Calculated properties

Task: estimate the LAK on r2SCAN geometries result for a Zn atom (bonded to 4 O; 3.92 Å from the defect) at an O vacancy holding one H (charge +1; as H on metal; the missing O was bonded to 1 In, 1 Ga and 2 Zn; nearest metals Ga at 2.0 Å, Zn at 2.2 Å, Zn at 2.4 Å, In at 3.0 Å and Ga at 3.1 Å) in amorphous InGaZnO4 (remark: such values missed their lab check; a learned potential made the glass).
Answer: QCC C_Q for Zn-67 28.4 MHz